Calculated properties

We ran LAK with a full core hole on r²SCAN geometries on an O atom (neighbours In at 2.17 Å (which has 6 O), In at 2.19 Å (5 O), In at 2.25 Å (5 O), In at 2.41 Å (6 O); 1.79 Å from the defect) at an O vacancy (charge +2; the missing O was bonded to 4 In; nearest metals In at 2.1 Å, In at 2.2 Å, In at 2.3 Å, In at 2.3 Å and In at 3.4 Å) in amorphous ternary oxide containing indium and zinc in a mole ratio of 5 to 1 (smeared by 1 eV, energy axis anchored to the peak position measured for ZnO) (remark: not checked against measurements; a learned potential made the glass; includes a lasting rearrangement of the glass) and found that its absolute height of the 1st of 2 peaks in the oxygen K-edge absorption spectrum is 1.20 Mb and its maximum cross-section σ_max of O K-edge absorption peak 2 of 2 is 0.68 Mb.

We ran rev-vdW-DF2 on an ordered monolayer of the amine C12H27N (R-NH2 → RNH2*, R = dodecyl) on bare tetragonal SrTiO3(001), SrO-ended (3.3 molecules per nm², 1 per cell) (remark: this kind of calculation missed its lab check; such changes were mostly too negative) and found that its work function change upon coating (vacuum level shift, no band bending) is 0.19 eV.

When the reaction CF2CCHC(CF2)O* → CFCCHC(CF2)O* + F* on Al/Cu-terminated θ-CuAl2(101) is calculated with harmonic transition-state theory on RPBE//rev-vdW-DF2, the lg(k_fwd/s⁻¹) at 200 °C is 5.4, the lg(k_fwd/s⁻¹) at 300 °C is 6.6 and the lg(k_fwd/s⁻¹) at 400 °C is 7.4.

We ran r2SCAN on an O atom (neighbours Ga at 1.88 Å (which has 5 O), In at 2.06 Å (5 O), In at 2.29 Å (6 O), In at 2.39 Å (6 O); 2.56 Å from the defect) at interstitial H (charge -1; as H on metal; nearest metals In at 1.7 Å, Ga at 2.6 Å, In at 2.8 Å, In at 3.0 Å and In at 3.4 Å) in amorphous ternary oxide containing indium and gallium in a mole ratio of 2 to 1 (remark: such values missed their lab check; a learned potential made the glass; usually not the lowest form at this charge; includes a lasting rearrangement of the glass; the sign means little, as η is near 1) and found that its ¹⁷O NMR quadrupolar coupling parameter C_Q is -2.89 MHz and its electric field gradient asymmetry parameter is 0.98.

We ran transition-state theory on HSE06-D3(BJ)//r²SCAN+rVV10 with a ωB97M-V cluster correction on the reaction O-H* + Ti(OtBu)4 → O-Ti(OtBu)3* + tBuOH (first ligand exchange) on low-cristobalite SiO₂(101) carrying 4.9 single (Q³) SiOH groups per 100 Å² (computational cell spanning 1.63 nm^2) (remark: r2SCAN+rVV10 missed its lab check on barriers) and found that its log10(k/s⁻¹) from the adsorbed state at 100 °C is 6.4, its log10(k/s⁻¹) from the adsorbed state at 200 °C is 7.7, its log10(k/s⁻¹) from the adsorbed state at 300 °C is 8.6 and its log10(k/s⁻¹) from the adsorbed state at 400 °C is 9.2.

When Be on Ga's site next to a vacancy of As in zinc-blende GaAs [F-43m] (charge +1, spin 1/2, about Cs symmetry, nucleus: As with 4 Ga at 2.45 to 2.47 Å, 2.46 Å from the atom with the most spin, mean of 2 alike) is calculated with DD-PBE0 on HSE06 geometries (remark: this charge is never the stable one; the isotropic part lacks core polarization), the A_iso(⁷⁵As) is 21.5 MHz and the ⁷⁵As anisotropic hyperfine constant b (A∥ = a + 2b) is 12.4 MHz.

We ran HSE06 on r²SCAN+rVV10 geometries on Hf₀.₂₅Zr₀.₇₅O₂ + 12.5 at.% Sc (cation basis), orthorhombic Pbca, antipolar, with 3.12% of O sites empty to balance the dopant charge (zero stress, one Zr₂₁Hf₇Sc₄O₆₂ special quasirandom structure (SQS)) (remark: not checked against measurements) and found that its relative energy with respect to the ferroelectric Pca2_1 phase is -1.0 meV per formula unit.

We ran HSE06 (relaxed in HSE06) on interstitial hydrogen in amorphous indium gallium zinc oxide (In:Ga:Zn = 5:1:6) (mean across samples, EF at CBM, reservoir ½H₂) (remark: a learned potential made the glass; the activation energy is too high, to judge by measurements) and found that its combined formation (lowest) and long-range migration energy, E_f + Eb, in the +1 charge state is -0.04 eV.

We ran RPBE ΔSCF on r²SCAN+rVV10 geometries on a Si atom (in C6H16NSi; bonded to 2 H and N, and to 4 Cu of the surface) of reacted SiH3(NiPr2) (split into C6H16NSi (on Cu) and H (on Cu)) on pristine copper (100) substrate (adsorbed at a surface density of 0.99 × 10¹⁴ per cm²) (remark: not checked against measurements; other products may be lower) and found that its vacuum-referenced Si 2p3/2 BE shift (adsorbate-free substrate's work function added) from the gas-phase SiH₃(NiPr₂) value for Si with bonds to 3 H and N is -1.81 eV.

We ran HSE06 on r²SCAN geometries on interstitially incorporated Ge in amorphous ZrO₂ (total charge +2, EF halfway between the band edges, sample mean over cells with the metal at each cell's lowest-energy site) (remark: not checked against measurements; a learned potential made the glass) and found that its insertion energy relative to an isolated Ge atom is -3.92 eV.

We ran LAK on r²SCAN geometries on an O atom (bonded to 1 In and 2 Zn; 2.76 Å from the defect) at an O vacancy with one H 2.8 Å away (charge -1; as H on metal; the missing O was bonded to 3 In; the metals nearest to the vacant site are In at 1.9 Å, In at 2.0 Å, In at 2.5 Å, In at 3.1 Å and In at 3.2 Å) in amorphous In-Ga-Zn-O (In:Ga:Zn = 4:2:3) (remark: such values missed their lab check; a learned potential made the glass; metals trap two of the electrons, and in HSE06 such forms are almost never as stable as charge +1) and found that its ¹⁷O NMR quadrupolar coupling parameter C_Q is 5.34 MHz.

When gaseous Mn(CO)4 (name: tetracarbonylmanganese) is calculated with binary-encounter-Bethe (BEB) theory on G0W0 levels//ωB97X-D3(BJ) (remark: not checked against measurements; a ground state's spin is unsure), the total electron-impact ionization cross section at 8 eV is 0.129 Å², the total electron-impact ionization cross section at 10 eV is 0.732 Å², the total electron-impact ionization cross section at 12 eV is 1.33 Å², the total electron-impact ionization cross section at 15 eV is 2.17 Å², the total electron-impact ionization cross section at 20 eV is 4.91 Å² and the total electron-impact ionization cross section at 30 eV is 9.87 Å².

We ran G0W0@ωB97X-D3(BJ)//ωB97X-D3(BJ) on gaseous LaH(OEt)2 (name: diethoxohydridolanthanum) (remark: not checked against measurements) and found that its EB of occupied level 7 (numbered from the HOMO, degenerate levels grouped) is 14.8 eV, its EB of occupied level 8 (numbered from the HOMO, degenerate levels grouped) is 15.1 eV, its EB of occupied level 9 (numbered from the HOMO, degenerate levels grouped) is 15.6 eV, its EB of occupied level 10 (numbered from the HOMO, degenerate levels grouped) is 19.6 eV, its EB of occupied level 11 (numbered from the HOMO, degenerate levels grouped) is 23.2 eV and its EB of occupied level 12 (numbered from the HOMO, degenerate levels grouped) is 25.3 eV.

We ran r2SCAN on a F interstitial defect in titanium monocarbide (TiC) [Fm3̄m] (ground-state site, kick-out geometry with F on the C site, F neighbors: 6 Ti and 1 C, matrix C shifted off-lattice) and found that its minimum F-Ti distance is 2.18 Å, its minimum F-C distance is 2.46 Å and its distance from F to the nearest ideal C lattice site (vacant) is 0.24 Å.

We ran r2SCAN on a Ga atom (bonded to 4 O; 2.86 Å from the defect) at interstitial H (charge -1; as H on metal; nearest metals Zn at 1.7 Å, Zn at 1.7 Å, Ga at 2.9 Å, Zn at 3.2 Å and Zn at 3.2 Å) in amorphous Ga-Zn oxide (Ga:Zn = 1:5) (remark: such values missed their lab check; a learned potential made the glass; usually not the lowest form at this charge; the sign means little, as η is near 1) and found that its ⁷¹Ga quadrupole coupling constant (C_Q) is 15.4 MHz and its electric field gradient asymmetry parameter is 0.97.

We ran LDA on Ca-Zr co-doped wurtzite AlN with 16.7% Ca and 16.7% Zr on the cation sites ((0001) film, -3% biaxial strain, Al₃₂Ca₈Zr₈N₄₈ SQS cell, homogeneous polarization switching via the h-BN-like structure) (remark: not checked against measurements; the saddle didn't fully converge) and found that its ferroelectric switching energy barrier is 439.8 meV per formula unit.